Calculated properties

rev-vdW-DF2 run on splitting of MoO2(C2H4)F* into co-products MoO2F* and C2H4* on the (110) face of molybdenum (remark: this method puts whole depositions too far uphill) finished: reaction energy (each species adsorbed separately) = -0.21 eV
optB88-vdW//rev-vdW-DF2 run on the reaction CH3N* → CH2N* + H* on Rh(111) (remark: not checked against measurements) finished: reaction energy (each species adsorbed separately) = 0.25 eV
rev-vdW-DF2 run on cyclo[CCHCH(O)CHCHCH]* + O* → cyclo[CCCH(O)CHCHCH]* + OH* on Ru(10-15) (remark: not checked against measurements) finished: reaction energy (each species adsorbed separately) = -0.06 eV
r²SCAN+rVV10 run on OH-terminated α-cristobalite SiO2(101), 4.9 single SiOH/nm², reaction O-SiH2(NEt2)* + O → O-SiH(NEt2)* + OH (hydrogen abstraction by a radical; following O-H* + SiH2(NEt2)2 → O-SiH2(NEt2)* + HNEt2; the grafted Si is bonded to one O of the surface), periodic surface cell, 1.63 nm² (remark: not checked against measurements; the path was followed in a higher electronic state) finished: reaction energy (from the separated reactants to the adsorbed products, before desorption) = -6.56 eV, desorption energy of the gaseous product = 5.98 eV